DFT results

hydrolysis of SiH(GeH3)2–GeH3 (a cluster mimicking SiGe) at the Si–Ge bond promoted by H3PO4(aq), 3 more waters included explicitly, 1 mol dm⁻³ etchant, proceeds directly with no adduct
functional: ωB97M-V/C-PCM//B3LYP-D4
remark: this method missed its lab check
ΔG of the reactant complex vs. separated reactants (25 °C): 40.8 kJ mol⁻¹
Gibbs energy of the first transition state relative to the separated reactants (Si-O forms, Si-Ge breaks and 2 H transfers, 25 °C): 139.5 kJ/mol
free energy at 25 °C of the bond-cleaved intermediate with a new group on the centre, relative to the isolated reactants: 138.6 kJ mol⁻¹
Gibbs energy ΔG at 25 °C of transition state 2 (3 hydrogen transfers) referenced to infinitely separated reactants: 136.9 kJ mol⁻¹
Gibbs energy ΔG of the post-reactive complex relative to the reactants at infinite separation (25 °C): 8.9 kJ mol⁻¹

the aqueous cleavage of the W-O bond of WO2(OH)-OWO2OH (a cluster model of WO3) by H2SO4, 3 further explicit waters, etchant at 1 mol/L, its parts already together, a path on which the metal first binds the new group
functional: LC-ωPBE-D3(BJ)/SMD//B3LYP-D4
remark: this method missed its lab check; includes the metal's uptake of water; the metal may hold too few waters; forms with a further bridge, which can be much lower, were left out
ΔG of the reactant complex vs. separated reactants (25 °C): -30.0 kJ mol⁻¹
Gibbs free energy change at 25 °C from the separated reactants to transition state 1 (W-O bond-forming step): -24.8 kJ mol⁻¹
free-energy difference at 25 °C (first intermediate, with the bond intact and a non-water entering group attached to the metal, minus separated reactants): -36.5 kJ mol⁻¹
ΔG of TS2 vs. separated reactants (W–O formation, 25 °C): -25.3 kJ mol⁻¹
ΔG(separated reactants → Int2) at 25 °C, with the bond still intact and a new ligand other than water on the metal: -49.3 kJ mol⁻¹
G_rel of the 3rd TS (W-O bond-breaking step, T = 25 °C, zero at isolated reactants): -11.6 kJ mol⁻¹

acid (H3O⁺) hydrolysis of the Ge–O bond of the Ge silicate cluster model GeF3–OSi(OH)3 in water, explicit solvation by 3 further H2O, 1 mol dm⁻³ etchant, by an associative mechanism
functional: ωB97M-V/C-PCM//B3LYP-D4
remark: this method missed its lab check
ΔG of the reactant complex vs. separated reactants (25 °C): 51.1 kJ mol⁻¹
activation free energy ΔG‡ from the isolated reactants to TS1 at 25 °C (H transfer with formation of the Ge-O bond): 44.6 kJ mol⁻¹
G_rel of the 1st intermediate (adduct, T = 25 °C, referenced to separated reactants): 20.0 kJ mol⁻¹
ΔG of TS2 vs. separated reactants (Ge–O formation, 25 °C): 23.8 kJ mol⁻¹
relative Gibbs energy of the adduct INT2 (25 °C, separated reactants as zero): 4.4 kJ mol⁻¹
free energy of adduct intermediate IM3 with respect to the isolated reactants at 25 °C: -2.4 kJ mol⁻¹

aqueous reaction Ti(OSiH3)2(OH)-OSiH3 + F⁻ (Ti–O cleavage, Ti silicate cluster model), with 3 extra explicit water molecules and 1 M etchant, route where the new group first attaches to the metal
functional: PBE0-D3(BJ)/SMD//B3LYP-D4
remark: this method missed its lab check; includes the metal's uptake of water; the metal may hold too few waters; forms with a further bridge, which can be much lower, were left out
ΔG of the reactant complex vs. separated reactants (25 °C): 22.5 kJ mol⁻¹
Gibbs free energy change at 25 °C from the separated reactants to transition state 1 (Ti-F bond-forming step): 27.0 kJ mol⁻¹
free-energy difference at 25 °C (first intermediate, with the bond intact and a non-water entering group attached to the metal, minus separated reactants): 1.7 kJ mol⁻¹
G_rel of the 2nd TS (H transfer, 25 °C, reference: reactants at infinite separation): 32.1 kJ mol⁻¹
ΔG(separated reactants → Int2) at 25 °C, with the bond still intact and a new ligand other than water on the metal: 23.5 kJ mol⁻¹
Gibbs energy ΔG of the post-reactive complex relative to the reactants at infinite separation (25 °C): 16.6 kJ mol⁻¹

In–N bond cleavage in In(NH2)2(NH3)-NHIn(NH2)2(NH3) (a cluster model of InN) by HF in aqueous solution, with 3 extra explicit water molecules and 1 M etchant, route where the new group first attaches to the metal
functional: LC-ωPBE-D3(BJ)/SMD//B3LYP-D4
remark: this method missed its lab check; includes the metal's uptake of water; the metal may hold too few waters; forms with a further bridge, which can be much lower, were left out
ΔG of the reactant complex vs. separated reactants (25 °C): -243.9 kJ mol⁻¹
Gibbs free energy change at 25 °C from the separated reactants to transition state 1 (In-F bond-forming step): -223.3 kJ mol⁻¹
G(intermediate) − G(separated reactants) at 25 °C (bond intact, new non-aqua ligand on the metal): -244.9 kJ mol⁻¹
Gibbs free energy of TS2 (In–N bond cleavage) relative to the separated reactants at 25 °C: -192.4 kJ mol⁻¹
Gibbs energy ΔG of the post-reactive complex relative to the reactants at infinite separation (25 °C): -219.6 kJ mol⁻¹

aqueous Si–N hydrolysis of the Si(NH2)2(OH)-NHSiH3 cluster model of SiN_x with water as the attacking species, pure water, 6 explicit water molecules added, via the associative pathway
functional: ωB97M-V/SMD//B3LYP-D4
remark: this method missed its lab check
ΔG of the reactant complex vs. separated reactants (25 °C): 15.8 kJ mol⁻¹
G_rel of the 1st intermediate (adduct, T = 25 °C, referenced to separated reactants): 49.0 kJ mol⁻¹
relative Gibbs energy of the adduct INT2 (25 °C, separated reactants as zero): 50.6 kJ mol⁻¹
free energy of adduct intermediate IM3 with respect to the isolated reactants at 25 °C: -8.6 kJ mol⁻¹
free energy of the H-transfer transition state TS4 relative to the isolated reactants at 25 °C: 26.9 kJ mol⁻¹
ΔG of adduct intermediate IM4 with respect to the separate reactants at 25 °C: 23.7 kJ mol⁻¹

the aqueous cleavage of the Zn-S bond of Zn(OH)(H2O)2-SH (a cluster model of ZnS) by acid hydrolysis with H3O⁺, 3 further explicit waters, etchant at 1 mol/L, hydrolysis
functional: PBE0-D3(BJ)/SMD//B3LYP-D4
remark: this method missed its lab check; includes the metal's uptake of water; the metal may hold too few waters
ΔG of the reactant complex vs. separated reactants (25 °C): -47.8 kJ mol⁻¹
ΔGTS relative to the free reactants for Zn–S bond scission at 25 °C: 17.8 kJ mol⁻¹
Gibbs energy ΔG of the post-reactive complex relative to the reactants at infinite separation (25 °C): -0.8 kJ mol⁻¹

aqueous-phase HF2⁻ attack cleaving the Ge–N linkage of the GeF3-NH2 cluster representing an oxidized germanium nitride surface, explicit solvation by 3 further H2O, 1 mol dm⁻³ etchant, by an associative mechanism
functional: ωB97M-V/SMD//B3LYP-D4
remark: this method missed its lab check
ΔG of the reactant complex vs. separated reactants (25 °C): 25.4 kJ mol⁻¹
G_rel of the 1st intermediate (adduct, T = 25 °C, referenced to separated reactants): -12.1 kJ mol⁻¹
Gibbs energy ΔG at 25 °C of transition state 2 (2 hydrogen transfers) referenced to infinitely separated reactants: -9.2 kJ mol⁻¹
relative Gibbs energy of the adduct INT2 (25 °C, separated reactants as zero): -20.6 kJ mol⁻¹
Gibbs energy ΔG of transition state 3 (involving 3 hydrogen transfers) at 25 °C referenced to the reactants at infinite separation: -16.7 kJ mol⁻¹
free energy of adduct intermediate IM3 with respect to the isolated reactants at 25 °C: -47.9 kJ mol⁻¹